First-principles data

According to PBEsol+U, Ti6N (Cmmm, orthorhombic) has an atomic volume of 16 Å^3/atom.
According to PBEsol+D4, CsNaPH (P3m1) has an atomic volume of 26 Å^3/atom.
According to GFN1-xTB (tight binding), In2GaN3 (P-3m1, trigonal) (-1% biaxial strain in the (0001) plane) has an atomic volume of 13 Å^3/atom.
At the HSE06 level, Ca2GdO3 (P-3m1) (remark: not the ground state) shows an atomic volume of 14 Å^3/atom.